First-principles data

With r²SCAN, we obtain for the Th-Co-Ni compound Th2Co14Ni3 in #166 a largest site-resolved magnetic moment of 1.90 Bohr magnetons, a magnetization of 1.12 T, a modulus of the electron spin polarization P(EF) of 64 % and a min(E_non-FM) − EFM of 101 meV per magnetic atom.
Calculations on the Li-Ti-Au-Sn compound LiTiAu2Sn2 in #122 with r²SCAN yield a ΔHf of -0.43 eV per atom.
With HSE, we obtain for BaCa(CO3)2 in C2 a computed smallest direct band-gap energy Eg,dir of 6.81 eV.
Calculations on titanium vanadium nitride (TiVN2) in #141 with r²SCAN yield a theoretical density of 5.67 g/cc, a ΔE vs. competing phases of 27 meV atom⁻¹, a cohesive energy (E_coh) of 6.36 eV per atom and a total DOS at the Fermi energy of 0.18 per eV per atom.
Calculations on calcium indium iodide (CaInI3) in #63 with r²SCAN yield an ε∞ (r2SCAN) of 4.76.
With r²SCAN, we obtain for EuB4O7 in #5 a computed band gap Eg of 2.37 eV.
Calculations on ZnCo4O5 in I-4 with r²SCAN yield a largest site-resolved magnetic moment of 2.33 Bohr magnetons, a magnetization of 0.00 T and a min(E_non-FM) − EFM of -97 meV per magnetic atom.
With r²SCAN, we obtain for KGeH3 in #11 a magnetic moment of 0.00 Bohr magnetons per atom.
With r2SCAN+U, with Eu²⁺ and U = 5 eV, we obtain for SrEuTi2O6 in Cmmm a bottom of the unoccupied 4f states (r2SCAN+U) of 12.5 eV and a r2SCAN+U energy of the highest occupied 4f state of 1.7 eV.
Calculations on Mg4H(BH4)7 in #8 with an optimally tuned hybrid (PBE-based) yield a computed direct–fundamental bandgap difference (optimally tuned hybrid functional) of 0.15 eV, a tuned SR EXX fraction of 53.5 % and a ⟨r²⟩ − ⟨r⟩² of the Wannier function used for tuning of 4.83 Å².
With r²SCAN, we obtain for potassium silver selenide (KAgSe) in #129 a modulus of rigidity of 14 GPa and a Young modulus of 37 GPa.
Calculations on strontium silver oxide (SrAgO2) in #123 with r²SCAN yield a magnetic moment of 0.00 Bohr magnetons per atom.